First-principles data

rev-vdW-DF2 run on Li2PtAg2 [R-3m] finished: theoretical density = 9.24 g/cm3, energy relative to the most stable decomposition products = 45 meV atom⁻¹, DOS at the Fermi level = 0.29 per eV per atom
HSE06 hybrid DFT run on monoclinic AlMgKAs2 [P2/m, #10] finished: calculated band gap E_g = 1.70 eV
HSE06 hybrid DFT run on monoclinic WY2O6 finished: calculated band gap E_g = 4.86 eV
r²SCAN+rVV10 run on ZnMnS2 [P-4m2], temperature: 300 finished: four-phonon (4ph) share of scattering among the phonons responsible for heat transport at 300 K from the Peierls–Boltzmann equation in r2SCAN = 26.0 %, Λ_50 at 300 K (phonon BTE, r2SCAN) = 204.0 nm
r²SCAN+rVV10 run on tetragonal Ga2MgGeSb4 [I-4, #82] finished: shear modulus of elasticity = 25 GPa, Young's modulus of elasticity = 65 GPa
r2SCAN meta-GGA run on orthorhombic Ga2NiLa [Cmcm, #63] finished: theoretical density = 7.26 g/cm3, energy relative to the most stable decomposition products = 27 meV atom⁻¹, energy of cohesion = 4.21 eV per atom, DOS at the Fermi level = 0.50 per eV per atom
r2SCAN meta-GGA run on (0001) rhombohedral Si13C14P surface [R3, #146] finished: surface energy per unit area = 3.57 J/m²
r2SCAN meta-GGA run on tetragonal BeCP2 [I-42d, #122] finished: theoretical density = 2.83 g/cm3, energy relative to the most stable decomposition products = 321 meV atom⁻¹, energy of cohesion = 4.53 eV per atom